Calculated properties

aluminum with 3 CH3CH(CH2)CH3 ligands on the Al/Co-terminated CoAl(110) surface by r2SCAN+rVV10//rev-vdW-DF2 (remark: the same calculation in rev-vdW-DF2 missed its lab check; some starts fell apart, so it may be short-lived; the slab's lower magnetic state isn't used) => E_ads (negative if bound) -2.13 eV, reaction energy of formation from solid aluminum, gaseous CH4 and gaseous H2 6.64 eV
CH3NCH2 adsorbed on Sc/Si-terminated ScSi(010) (axes c < a < b) by RPBE//rev-vdW-DF2 (remark: the same calculation in rev-vdW-DF2 missed its lab check; the program warned about an electronic state) => E_ads (negative if bound) -1.07 eV, formation energy E_f with respect to gaseous CH4, NH3 and H2 2.25 eV